Calculations on Bi on the Pb site (BiPb) in PbIBr (Pnma, No. 62) with r²SCAN+rVV10 with HSE06 band edges (remark: further charges may be stable) yield a transition level (-/+) above Ev of 2.37 eV, a transition level (-/+) below Ec of 0.89 eV, a transition level (3-/-) above Ev of 2.69 eV and a transition level (3-/-) below Ec of 0.56 eV.
With HSE06 hybrid DFT, we obtain for Br on S's site in AcSF (P4/nmm) a donor level (0/+) above Ev of 2.89 eV and a donor level (0/+) below Ec of 0.02 eV.